Calculated properties

## Na$_4$BaAs$_2$ (R$\bar{3}$m)
LDA results
calculated band gap E$_g$: 0.46 eV

## HfTiZr2Ta4Ge4 (P4mm)
GGA-PBEsol results
calculated band gap E$_g$: 0.00 eV

## Ni$_5$Al$_4$Ge (P4/mmm)
LDA+SOC results
calculated band gap E$_g$: 0.00 eV

## Ta3Ir4Ti (P4/mmm)
SOGGA results
calculated band gap E$_g$: 0.00 eV

## W$_3$Ni$_4$ (I4/mmm)
r²SCAN results
calculated band gap E$_g$: 0.00 eV

## Fe$_2$PtGa$_3$ (P4/mmm)
r²SCAN results
remark: doubtful: it relaxed to a cell whose proportions differ from the given one's by over 8%
calculated band gap E$_g$: 0.00 eV

## MgCd$_4$S$_4$Te (R3m), uniaxial strain ∥ [0001]: +1.2%
GGA-PBEsol results
calculated band gap E$_g$: 0.00 eV

## MgCoCl$_3$I (P1)
PBEsol+DMFT results
calculated band gap E$_g$: 4.15 eV